Computed values

| Crystal | Case | Method | Remark | Stable charge across the gap of Si0.5Ge0.5 [e] |
|---|---|---|---|---|
| Ge dangling bond (backed by two Si and one Ge) with N in place of the Ge near the interface of SiO2 on relaxed Si0.5Ge0.5(001) | in the Si₀.₅Ge₀.₅, 1.4 Å away from interface 1 | TASK | one site in one model; shallow levels aren't counted | 0.00 |